Q: What does r²SCAN on r²SCAN+rVV10 geometries give for an unsupported (210) thin film of brookite-phase TiO2 with 3 cation layers (indices based on a 9.2 × 5.4 × 5.1 Å unit cell, bare surfaces) (remark: not checked against measurements; these methods wrongly put other TiO2 phases below rutile)?
A: The energy difference ΔE relative to the bulk tetragonal rutile (P42/mnm) phase is 301.3 meV per cation and the E_bulk(parent crystal) − E_bulk(rutile, P42/mnm) is -28.7 meV per cation.